First-principles data

Task: estimate the ωB97X-D3(BJ) result for gaseous InH2(OSiMe3)⁺ (doublet, cation of: dihydrido(trimethylsiloxo)indium).
Answer: Hirshfeld charge on In 0.72 e, net Hirshfeld charge on each monatomic H ligand of the central In -0.08 e, Hirshfeld charge on the trimethylsiloxo ligand 0.45 e, In Hirshfeld spin population 0.00, spin population (Hirshfeld) of each terminal hydrogen attached to the central indium 0 and Hirshfeld spin population on the trimethylsiloxo ligand 0.99

Task: estimate the ωB97X-D3(BJ) result for gaseous InH2(NEt2)⁻ (doublet, anion of: (diethylamido)dihydridoindium).
Answer: Hirshfeld charge on In -0.03 e, net Hirshfeld charge on each monatomic H ligand of the central In -0.22 e, diethylamido (NEt2) Hirshfeld group charge -0.53 e, In Hirshfeld spin population 0.73, spin population (Hirshfeld) of each terminal hydrogen attached to the central indium 0.07 and Hirshfeld ρ_spin(NEt2) 0.14

Task: estimate the ωB97X-D3(BJ) result for gaseous InBr3(py)⁻ (doublet, anion of: tribromo(pyridine)indium).
Answer: Hirshfeld charge on In 0.48 e, Hirshfeld (stockholder) charge of each Br atom -0.34 e, Hirshfeld charge on the pyridine ligand -0.49 e, In Hirshfeld spin population 0.02, Hirshfeld spin population ρ_spin of each Br 0.00 and Hirshfeld spin population on the pyridine ligand 0.98

Task: estimate the ωB97X-D3(BJ) result for gaseous In(C5Me5)Me⁺ (singlet, cation of: methyl(pentamethylcyclopentadienyl)indium).
Answer: Hirshfeld charge on In 0.67 e, Hirshfeld charge on the pentamethylcyclopentadienyl ligand 0.32 e and total Hirshfeld charge of the methyl group 0.02 e

Task: estimate the ωB97X-D3(BJ) result for gaseous InCl3(CO) (name: carbonyltrichloroindium).
Answer: Hirshfeld charge on In 0.58 e, Hirshfeld (stockholder) charge of each Cl atom -0.25 e and carbonyl ligand Hirshfeld charge q(CO) 0.16 e

Q: What does ωB97X-D3(BJ) give for gaseous InEt2(hmds) (name: (bis(trimethylsilyl)amido)diethylindium (INCA-1))?
A: The Hirshfeld charge on In is 0.58 e, the Hirshfeld charge of each ethyl fragment is -0.15 e and the Hirshfeld charge on the bis(trimethylsilyl)amido ligand is -0.27 e.

Q: What does ωB97X-D3(BJ) give for gaseous InMe2(NH3) (name: amminedimethylindium)?
A: The Hirshfeld charge on In is 0.26 e, the Hirshfeld partial charge on each Me ligand is -0.23 e, the Hirshfeld ligand charge q(NH₃) is 0.21 e, the In Hirshfeld spin population is 0.74, the unpaired spin population on each methyl ligand from Hirshfeld analysis is 0.12 and the spin population on the ammine ligand from Hirshfeld analysis is 0.03.

Task: estimate the ωB97X-D3(BJ) result for gaseous InCl3⁻ (doublet, anion of: indium trichloride).
Answer: Hirshfeld charge on In 0.25 e, Hirshfeld (stockholder) charge of each Cl atom -0.41 e, In Hirshfeld spin population 0.69 and Hirshfeld spin population ρ_spin of each Cl 0.10

Task: estimate the ωB97X-D3(BJ) result for gaseous InBr3(NHMe2)⁺ (doublet, in loosely held pieces, cation of: tribromo(dimethylamine)indium).
Answer: Hirshfeld charge on In 0.59 e, Hirshfeld q_min(Br) -0.17 e, max. Hirshfeld charge on one Br atom -0.09 e, In Hirshfeld spin population 0.00, lowest Hirshfeld spin population among the bromine atoms 0.00 and maximum Hirshfeld net spin (α − β) at any one bromine centre 0.02

Q: What does ωB97X-D3(BJ) give for gaseous InCl2(NEtMe)⁻ (doublet, anion of: dichloro(ethylmethylamido)indium)?
A: The Hirshfeld charge on In is 0.27 e, the Hirshfeld (stockholder) charge of each Cl atom is -0.42 e, the net Hirshfeld charge on the ethylmethylamide ligand is -0.42 e, the In Hirshfeld spin population is 0.64, the Hirshfeld spin population ρ_spin of each Cl is 0.08 and the Hirshfeld spin on the ethylmethylamide ligand is 0.19.

Task: estimate the ωB97X-D3(BJ) result for gaseous InEtCl⁻ (singlet, anion of: chloro(ethyl)indium).
Answer: Hirshfeld charge on In -0.06 e, Hirshfeld charge on the ethyl group -0.43 e and Hirshfeld charge on Cl -0.51 e

Task: estimate the ωB97X-D3(BJ) result for gaseous InH2(OMe)⁻ (doublet, anion of: dihydrido(methoxo)indium).
Answer: Hirshfeld charge on In -0.03 e, net Hirshfeld charge on each monatomic H ligand of the central In -0.22 e, Hirshfeld fragment charge of CH3O -0.52 e, In Hirshfeld spin population 0.78, min ρ_spin(terminal H on central In, Hirshfeld) 0.07 and maximum Hirshfeld spin population on a single terminal H atom bonded to the central In 0.08

Q: What does ωB97X-D3(BJ) give for gaseous InF2Cl⁺ (doublet, cation of: chlorodifluoroindium)?
A: The Hirshfeld charge on In is 1.12 e, the Hirshfeld (stockholder) charge of each F atom is -0.24 e, the Hirshfeld charge on Cl is 0.35 e, the In Hirshfeld spin population is 0.02, the Hirshfeld spin population ρ_spin of each F is 0.00 and the Cl Hirshfeld spin population is 0.98.

Task: estimate the ωB97X-D3(BJ) result for gaseous InH3(PMe3)⁺ (doublet, in loosely held pieces, cation of: trihydrido(trimethylphosphine)indium).
Answer: Hirshfeld charge on In 0.44 e and In Hirshfeld spin population 0.71

Task: estimate the ωB97X-D3(BJ) result for gaseous InO (name: indium monoxide).
Answer: Hirshfeld charge on In 0.38 e, Hirshfeld charge on O -0.38 e, In Hirshfeld spin population 0.03 and O Hirshfeld spin population 0.97

Q: What does ωB97X-D3(BJ) give for gaseous InCl2(NC4H8)⁺ (doublet, cation of: dichloro(pyrrolidino)indium) (remark: the ion is at best metastable)?
A: The Hirshfeld charge on In is 0.79 e, the Hirshfeld (stockholder) charge of each Cl atom is -0.14 e, the Hirshfeld charge on the pyrrolidino ligand is 0.49 e, the In Hirshfeld spin population is 0.03, the Hirshfeld spin population ρ_spin of each Cl is 0.00 and the Hirshfeld spin population on the pyrrolidino ligand is 0.98.

Q: What does ωB97X-D3(BJ) give for gaseous InMe3(NMe3)⁺ (doublet, cation of: trimethyl(trimethylamine)indium)?
A: The Hirshfeld charge on In is 0.61 e, the least positive Hirshfeld charge on one methyl ligand is -0.09 e, the maximum Hirshfeld charge on a single methyl ligand is 0.18 e, the Hirshfeld charge on the trimethylamine ligand is 0.39 e, the In Hirshfeld spin population is 0.12 and the minimum Hirshfeld spin population of an individual coordinated methyl group is 0.04.

Q: What does ωB97X-D3(BJ) give for gaseous InH(OH)2 (name: hydridodihydroxoindium)?
A: The Hirshfeld charge on In is 0.70 e, the Hirshfeld charge on the terminal H atom bonded to the central In is -0.10 e, the minimum q_Hirshfeld among the OH ligands is -0.30 e and the most positive Hirshfeld partial charge on a single hydroxide ligand is -0.29 e.

Q: What does ωB97X-D3(BJ) give for gaseous InBr3 (name: indium tribromide)?
A: The Hirshfeld charge on In is 0.56 e and the Hirshfeld (stockholder) charge of each Br atom is -0.18 e.

Task: estimate the ωB97X-D3(BJ) result for gaseous InClI2 (name: chlorodiiodoindium).
Answer: Hirshfeld charge on In 0.50 e, Hirshfeld charge on Cl -0.25 e and Hirshfeld (stockholder) charge of each I atom -0.12 e

Task: estimate the ωB97X-D3(BJ) result for gaseous In(O2CH)2⁺ (singlet, cation of: bis(formato)indium).
Answer: Hirshfeld charge on In 1.10 e and Hirshfeld charge on each formato ligand -0.05 e

Q: What does ωB97X-D3(BJ) give for gaseous In(tBu)2 (name: bis(tert-butyl)indium)?
A: The Hirshfeld charge on In is 0.31 e, the Hirshfeld charge on each tert-butyl ligand is -0.16 e, the In Hirshfeld spin population is 0.63 and the Hirshfeld spin population on each tert-butyl ligand is 0.19.

Task: estimate the ωB97X-D3(BJ) result for gaseous InCl(OtBu)⁺ (singlet, cation of: (tert-butoxo)chloroindium) (remark: the ion is at best metastable).
Answer: Hirshfeld charge on In 0.97 e, Hirshfeld charge on Cl -0.05 e and OtBu Hirshfeld charge 0.08 e

Q: What does ωB97X-D3(BJ) give for gaseous InCl(OEt)⁻ (singlet, anion of: chloro(ethoxo)indium)?
A: The Hirshfeld charge on In is 0.04 e, the Hirshfeld charge on Cl is -0.50 e and the Hirshfeld charge of the OEt ligand is -0.55 e.

Task: estimate the ωB97X-D3(BJ) result for gaseous InH(NEt2)⁻ (singlet, anion of: (diethylamido)hydridoindium).
Answer: Hirshfeld charge on In -0.19 e, Hirshfeld charge on the terminal H atom bonded to the central In -0.27 e and diethylamido (NEt2) Hirshfeld group charge -0.54 e

Task: estimate the ωB97X-D3(BJ) result for gaseous InMe(SMe)⁻ (singlet, anion of: (methanethiolato)(methyl)indium).
Answer: Hirshfeld charge on In -0.10 e, total Hirshfeld charge of the methyl group -0.40 e and Hirshfeld charge on the methanethiolato ligand -0.50 e

Task: estimate the ωB97X-D3(BJ) result for gaseous In(NH2)2⁺ (singlet, cation of: diamidoindium).
Answer: Hirshfeld charge on In 1.05 e and Hirshfeld charge on each NH2 ligand -0.03 e

Q: What does ωB97X-D3(BJ) give for gaseous In(PH3)⁺ (singlet, cation of: (phosphine)indium)?
A: The Hirshfeld charge on In is 0.70 e and the Hirshfeld partial charge on the phosphine ligand is 0.30 e.

Task: estimate the ωB97X-D3(BJ) result for gaseous InH3(PMe3) (name: trihydrido(trimethylphosphine)indium).
Answer: Hirshfeld charge on In 0.18 e, net Hirshfeld charge on each monatomic H ligand of the central In -0.18 e and Hirshfeld charge on the trimethylphosphine ligand 0.35 e

Task: estimate the ωB97X-D3(BJ) result for gaseous InCl(OtBu)⁻ (singlet, anion of: (tert-butoxo)chloroindium).
Answer: Hirshfeld charge on In 0.06 e, Hirshfeld charge on Cl -0.49 e and OtBu Hirshfeld charge -0.56 e

Q: What does ωB97X-D3(BJ) give for gaseous InMe2(tBu) (name: (tert-butyl)dimethylindium)?
A: The Hirshfeld charge on In is 0.57 e, the Hirshfeld partial charge on each Me ligand is -0.20 e and the Hirshfeld charge of the tBu ligand is -0.17 e.

Q: What does ωB97X-D3(BJ) give for gaseous InMe3(OMe2)⁻ (doublet, in loosely held pieces, anion of: (dimethyl ether)trimethylindium) (remark: the ion is at best metastable)?
A: The Hirshfeld charge on In is 0.09 e and the In Hirshfeld spin population is 0.74.